First-principles data

crystal, space group, system, method, remark, result
"the aqueous conversion of [Ru(C4H5NO4)(H2O)3]⁺ (octahedral, doublet, ligand bound by 1 amine N and 2 carboxyl O) to [Ru(C4H6NO4)(OH)(H2O)3]⁺ (octahedral, doublet, ligand bound by 1 amine N and 1 carboxyl O, protonated at carboxyl O)", -, "balanced by liquid water; ligand, in any protonation state: L-aspartate", LC-ωPBE-D3(BJ)/SMD//B3LYP-D4 with no outer waters, not checked against measurements, ΔG°(25 °C) 31.7 kJ mol⁻¹
amorphous HfO2 with 6.7 OH/nm², -, "reaction C4H9S* + H2O → BuSH + OH* at a full inhibitor layer of butanethiol (bound by BuSH + OH* → C4H9S* + H2O; 3.3 per nm²), supercell area of 1.19 nm²", rev-vdW-DF2//r2SCAN+rVV10, "r2SCAN+rVV10 missed its lab check on layers' densities and losses; from a constrained structure, not a true saddle; one patch of a glass that a learned potential made", activation barrier from the adsorbed state 0.80 eV; saddle-point energy relative to the isolated reactants 0.26 eV
the reaction CH3N(CH2)CH2CH(CH3)O* + O* → CH3N(CH)CH2CH(CH3)O* + OH* on Ni(111), -, -, r2SCAN+rVV10//rev-vdW-DF2, not checked against measurements, reaction energy at infinite separation of the adsorbed species 0.02 eV
a-InGaZnO4, -, "O atom (neighbours Zn at 1.92 Å (which has 5 O), Zn at 2.00 Å (4 O), In at 2.09 Å (6 O), In at 2.51 Å (6 O); 2.52 Å from the defect) at interstitial H (charge 0; as H on metal; nearest metals Zn at 1.7 Å, In at 2.1 Å, In at 2.7 Å, In at 3.1 Å and Ga at 3.3 Å)", LAK on r2SCAN geometries, a learned potential made the glass; the structure isn't a minimum in HSE06; this form is never the stable one in HSE06, s-projected atomic spin population (PAW sphere) 0.004 electrons; p component of the local spin magnetization in the PAW sphere 0.093 electrons
Mo2C, Pbcn, "r2SCAN structure, axes a < c < b", PBEsol, -, "ballistic-limit conductance per cross-sectional area, current crossing the (111) plane 0.731 ×10¹⁵ S/m²"
free pair of neutral strontium and thallium atoms, -, "lowest electronic state found, relative to the separated-atom limit", scalar-relativistic LDA, "not checked against measurements; lacks spin-orbit coupling, which matters here", interatomic potential energy U(r) at r = 1.8 Å 12.82 eV; interatomic potential energy U(r) at r = 2 Å 6.124 eV; interatomic potential energy U(r) at r = 2.2 Å 2.686 eV; interatomic potential energy U(r) at r = 2.4 Å 0.928 eV; interatomic potential energy U(r) at r = 2.6 Å 0.085 eV; interatomic potential energy U(r) at r = 2.8 Å -0.442 eV
non-crystalline In–Ga–Zn oxide with [In]:[Ga]:[Zn] = 1:1:2, -, "Zn atom (bonded to 4 O; 3.21 Å from the defect) at interstitial H (charge -1; as H on metal; nearest metals Zn at 1.6 Å, Zn at 1.9 Å, Zn at 2.6 Å, Ga at 2.8 Å and Zn at 3.2 Å)", HSE06 on r2SCAN geometries, such values missed their lab check; a learned potential made the glass; usually not the lowest form at this charge, ⁶⁷Zn quadrupolar coupling constant C_Q 13.5 MHz
conversion of star-type C4* to CCC* by loss of C* on the (110) face of Mo, -, star-C4: three bare carbon atoms around a fourth, optB88-vdW//rev-vdW-DF2, not checked against measurements, reaction energy at infinite separation of the adsorbed species -1.57 eV
P21/c monoclinic phase of ZrO2 with In dopants on 6.25% of cation sites and Ta co-dopants on 6.25%, -, "zero stress, one Zr28In2Ta2O64 special quasirandom structure (SQS)", HSE06 on r2SCAN+rVV10 geometries, not checked against measurements, computed electronic band gap (counting any defect levels) 5.09 eV
cassiterite (SnO2), -, "vanadium atom occupying a Sn lattice site, μi = μi(pure element) for every species", rev-vdW-DF2 with HSE06 band edges, not checked against measurements, ΔHf (EF = E_VBM + Eg/2) -2.48 eV; q minimizing the formation energy E_f(q) at EF = Eg/2 above the VBM 1 e
F-terminated α-cristobalite SiO2(101) (4.9 F nm⁻²), -, "etch step (*O)2SiF2 + HF(g) + HF(g) → (*O)SiF3 + *OH + HF(g) (HF breaking the Si-O back bond, with a second HF as the proton's relay; once the site has reacted with 1 HF), in-plane cell area of 1.63 nm²", HSE06-D3(BJ)//r2SCAN+rVV10, not checked against measurements, "total binding energy of the two coadsorbed reactants relative to the free molecules and surface (negative if bound) -0.56 eV; ΔE (separated reactants → separated products) -0.13 eV; reaction energy E_rxn (separated reactants to separated products, best of the sites sampled) -0.40 eV; reaction energy from separated reactants to adsorbed products -0.35 eV"
gas-phase reaction Al(CH3O)(CH3)2 → Al(CH3O) + C2H6, -, -, CCSD(T)//PBE0-D3(BJ), not checked against measurements, ΔrH(298 K) 104.0 kJ mol⁻¹
P at the Σ5 (210)[001] symmetric tilt grain boundary in fcc Ir, -, "substituting for Ir, 3.03 solute atoms per nm²", r2SCAN + Landauer transport, this method missed its lab check on pure metals' clean boundaries; may not be converged, additional specific resistance due to the solute 0.257 fΩ m²; Sharvin-corrected specific resistance 0.713 fΩ m²; average electron reflection coefficient 59.3 %; area-normalized Landauer conductance 0.8324 ×10¹⁵ S/m²
free pair of neutral rubidium and barium atoms, -, "lowest state found, head-on (180° c.m. scattering), c.m. energies", scalar-relativistic MP2, not checked against measurements, minimum interatomic separation R_min in a collision at 1 eV 3.300 Å; minimum interatomic separation R_min in a collision at 3 eV 2.574 Å; minimum interatomic separation R_min in a collision at 10 eV 2.056 Å; minimum interatomic separation R_min in a collision at 30 eV 1.674 Å; minimum interatomic separation R_min in a collision at 100 eV 1.294 Å; minimum interatomic separation R_min in a collision at 300 eV 0.976 Å
"free-standing ZrO2 slab (parent phase: monoclinic P21/c, orientation: (111), cation layers: 8)", -, "uncapped, lattice free to relax in plane, pre-relaxation areas", r2SCAN+rVV10, not checked against measurements, mean surface M–(μ_2-O) bond distance 2.00 Å; mean Bader charge qB of μ_2-O at the surface -1.26 e; mean surface M–(μ_3-O) bond distance 2.15 Å; mean Bader charge qB of μ_3-O at the surface -1.34 e; mean surface M–(μ_4-O) bond distance 2.21 Å; mean Bader charge qB of μ_4-O at the surface -1.35 e
the gas-phase dissociation CuCp(C2H4)⁺ → CuCp⁺ + C2H4, -, -, ωB97M-V//ωB97X-D3(BJ), not checked against measurements, reaction energy for dissociation at 0 K 1.82 eV
the reaction Rh(CH2CHCH2)(CO)2* + O* → Rh(CO)2* + CH2CHCH2O* on Rh(111), -, -, optB88-vdW//rev-vdW-DF2, "the same calculation in rev-vdW-DF2 missed its lab check; the saddle is only one stage's, and another may be higher; DFT didn't follow the whole path", barrier height from the separately adsorbed reactants 1.61 eV
BaAl2Si2, "Cmcm, No. 63", "at the r2SCAN equilibrium geometry, lattice constants ordered a < c < b", LAK + Boltzmann transport with a constant mean free path, not checked against measurements, "transverse orbital magnetoresistance Δρ/ρ at Bλ = 100 T nm (averaged over three axes) 3.4 %; transverse orbital magnetoresistance Δρ/ρ at Bλ = 1000 T nm (averaged over three axes) 100 %; orbital magnetoresistance with field parallel to current (average of three axes, B times mean free path = 100 T nm) 1.2 %; orbital magnetoresistance with field parallel to current (average of three axes, B times mean free path = 1000 T nm) 13 %"
surface reaction OOH_ads → OH_ads + O_ads on single-crystal Cu(111), -, -, optB88-vdW//rev-vdW-DF2, not checked against measurements, reaction energy at infinite separation of the adsorbed species -2.58 eV
the gas-phase dissociation RhI4⁺ (rearranged) → RhI3⁺ (rearranged) + I, -, -, ωB97M-V//ωB97X-D3(BJ), "not checked against measurements; unsure, as CCSD(T) disagrees; a ground state's spin is unsure", reaction energy for dissociation at 0 K 1.61 eV
W at the (11-22)[1-100] symmetric tilt grain boundary in hcp Ru, -, "substituting for Ru, 4.23 solute atoms per nm²", r2SCAN, -, shortest W–Ru interatomic distance 2.64 Å; Bader charge qB of the W impurity 0.88 e; dilation normal to the GB plane relative to the clean GB 0.04 Å
"OH-covered Cu2O(100) (5.6 bridging OH per nm²), a model for native Cu oxide", -, "reaction Ru(EtCp)2 → Ru(EtCp)* + EtCp* (Ru(EtCp)2 = bis(ethylcyclopentadienyl)ruthenium), A = 1.43 nm², P = 10 Pa", transition-state theory on r2SCAN+rVV10, "this method missed its lab check on sticking probabilities; the product can fall back, so it assumes a further step that takes 1 s; the saddle may be that of another motion; with estimated vibrations", "log10 of the net turnover frequency in s⁻¹ at 150 °C, neglecting competing reactions -33.5; log10 of the net turnover frequency in s⁻¹ at 250 °C, neglecting competing reactions -29.7; log10 of the net turnover frequency in s⁻¹ at 350 °C, neglecting competing reactions -27.1; log10 of the net turnover frequency in s⁻¹ at 450 °C, neglecting competing reactions -25.2"
Cl-atom loss on electron ionization of gaseous HfCl3(NH3) (products: HfCl2(NH3)⁺ + Cl + 2 e⁻), -, -, B2GP-PLYP-D3(BJ)//ωB97X-D3(BJ), not checked against measurements, 0 K thermochemical limit for the reaction 11.11 eV
non-crystalline In-Zn oxide of metal composition In:Zn = 1:1, -, "O atom (bonded to 4 In at 2.15 to 2.27 Å), melt-quench model no. 2, without defects", r2SCAN, such values missed their lab check; a learned potential made the glass, ¹⁷O QCC (C_Q) 2.96 MHz; quadrupole asymmetry parameter η 0.77